Computed values

r2SCAN+rVV10 run on FrCeSe2 (R-3m) finished: magnitude of the spin contribution to the cerium magnetic moment in the presence of SOC = 1.00 Bohr magnetons
r2SCAN run on Pr3Co11B4 (P6/mmm, no. 191) finished: n(Pr 5d) per atom summed over filled states = 2.5, occupied Pr 5d band center relative to the Fermi level = -2.86 eV, n(Co 3d) per atom summed over filled states = 7.8, occupied Co 3d band center relative to the Fermi level = -2.32 eV, n(B 2p) per atom summed over filled states = 2.6, occupied B 2p band center relative to the Fermi level = -3.84 eV